DFT results

[DFT-r2SCAN] TlAg16Ga7B8Se32 [I-4], (101) surface: surface energy γ = 0.37 J/m^2
[DFT-r2SCAN] La8OsV7O32 [P1], (111) surface: surface energy γ = 0.54 J/m^2
[DFT-r2SCAN] o-terbium manganite(2 0 1) (remark: may be polar): surface energy γ = 1.36 J/m^2
[DFT-r2SCAN] Sc3BC3 [P4/mmm], (110) surface: surface energy γ = 1.26 J/m^2
[r²SCAN+rVV10] BaHgSe2(1 2 0) [Pmc2_1, no. 26]: surface energy γ = 0.54 J/m^2
[DFT-r2SCAN] SrPb3O4(10-10) [P-62c, no. 190]: surface energy γ = 0.32 J/m^2
[DFT-r2SCAN] In2Si2O7 [C2/m], (110) surface: surface energy γ = 1.00 J/m^2
[DFT-r2SCAN] Ta2V3Si3 [Ibam], (121) surface: surface energy γ = 2.52 J/m^2